Calculations on the ScInN$_{2}$(100) surface (space group Pmma) (11.3 Å thick film) with HSE06 yield a computed band gap of 0.7 eV.

With PBEsol, we obtain for a film, in (100) orientation, of Fe$_{4}$Pd$_{4}$Ni$_{5}$ (thickness ≈ 9 Å, indices referred to the ordered cell, Mn substituted for the outermost Fe) a computed band gap of 0.0 eV.

Calculations on a 2D form of Mg$_{2}$Al$_{2}$S$_{3}$Te$_{2}$ (space group P$\bar{3}$m1) (2 monolayers) with rVV10 yield an ionization potential of 5.4 eV.

Calculations on the Mg$_{2}$Zn$_{3}$S$_{2}$Te$_{3}$(11$\bar{2}$0) surface (space group R3m) (8.4 Å thick film) with HSE06 yield an ionization potential of 6.1 eV.

Calculations on FePdNi$_{4}$ (space group C2/m) with r2SCAN yield a N(E) within ~0.2 eV of E$_{F}$ of 0.731 states/eV per atom, a spin polarization around the Fermi energy of -62.24 % and a maximum local spin moment of 3.220 μB.

With PBEsol, we obtain for the (100) surface of Rb2N3I (space group P4/mbm) (15.5 Å film) a conduction band minimum below the vacuum level of 1.4 eV.

With HSE06, we obtain for HfCr$_{3}$C$_{2}$N$_{2}$ (space group P$\bar{1}$) an average volume per atom of 9 Å^3/atom.

With r2SCAN, we obtain for the (010) surface of Ba2MnB2O6 (space group C2/m) (8.0 Å film) (remark: not the ground state) a maximum local spin moment of 4.359 μB.